Computed values

* Al2Mg2O5 (Ima2), (501)-oriented surface: r²SCAN (remark: perhaps lowered by a distortion) surface formation energy 1.48 J/m²
* Zn16Ge15SiAs8P24 (P1), (1-32) surface: r²SCAN surface formation energy 0.84 J/m²
* Zn3Y4Li (I4/mmm), (001)-oriented surface: r²SCAN surface formation energy 1.04 J/m²
* In2MgGeN4 (Pmn21), (110)-oriented surface: r²SCAN surface formation energy 1.54 J/m²
* InHg2Zr5 (I4/mmm), (001)-oriented surface: r²SCAN surface formation energy 1.46 J/m²
* GaYBa2Te5 (Cmc21), (113)-oriented surface: r²SCAN+rVV10 surface formation energy 0.52 J/m²
* orthorhombic indium orthovanadate, (010)-oriented surface: r²SCAN+U surface formation energy 0.87 J/m²
* In8Zn7MgP8S8 (P1), (111)-oriented surface: r²SCAN surface formation energy 0.70 J/m²
* Ti7Al16AuO40 (Fmm2), (001)-oriented surface: r²SCAN surface formation energy 1.27 J/m²
* Cu3TlTe3 (R-3), (0001)-oriented surface: r²SCAN surface formation energy 0.14 J/m²
* Sn4Bi2Se7 (C2/m), (110)-oriented surface: RPBE surface formation energy 0.01 J/m²
* monoclinic argentic oxide, (10-1)-oriented surface: r²SCAN surface formation energy 1.02 J/m²
* PtNiLa3 (P21/m), (201)-oriented surface, no spin: r²SCAN surface formation energy 0.73 J/m²
* delafossite CuYO2 (R-3m), (01-12)-oriented surface: r²SCAN+rVV10 surface formation energy 0.95 J/m²
* Y2Ir2Cu (Immm), (011) surface: r²SCAN surface formation energy 1.55 J/m²
* AlMgLa3S7 (P63), (21-31)-oriented surface: r²SCAN surface formation energy 0.77 J/m²